{"compound": "InGa3Al2N6", "space_group": "P3m1", "system": "Se substituting for N (site 5 of 6), 1 in 18", "method": "MACE-MPA-0 (machine-learned potential)", "substitutional energy [eV]": 2.28}
{"compound": "ordered Sc0.5In0.5N", "space_group": "R-3m", "system": "Ti dopant on an In site (TiIn), biaxially strained by +1.6% in the (0001) plane ({111} in cubic notation), 25% replaced by titanium", "method": "LDA (VWN)", "remark": "doubtful", "net spin magnetization integrated over the cell [Bohr magnetons]": 0.136, "maximum local spin moment [Bohr magnetons]": 0.072}
{"compound": "SnGe4Si", "space_group": "Imm2", "system": "(100) slab, 8.2 Å film with H-terminated surfaces", "method": "GGA-PBEsol", "E_surf with the bulk solid and H2 molecules as reference states [J m-2]": 0.331}
{"compound": "hcp yttrium", "space_group": "P6_3/mmc", "system": "(0001) slab, 8.4 Å thin film", "method": "MEAM (force field)", "γ_surf [J m-2]": 1.66}
{"compound": "BaAgAs", "space_group": "P6_3/mmc", "system": "(11-20) slab, 9.1 Å thin film", "method": "HSE", "computed E_g [eV]": 0.97}
{"compound": "wurtzite ZnS", "space_group": "P63mc", "system": "(10-10) surface, 16.4 Å film", "method": "PET-OMAD-S (machine-learned potential)", "γ_surf [J m-2]": 0.46}
{"compound": "CoNi2Si6", "space_group": "Immm", "method": "LDA", "electronic density of states near the Fermi level (within about 0.4 eV) [states/eV per atom]": 0.179}
{"compound": "YMn2GeC", "space_group": "Cmcm", "system": "(100) slab, 5.6 Å thin film", "method": "GGA-PBEsol", "work function φ [eV]": 4.01}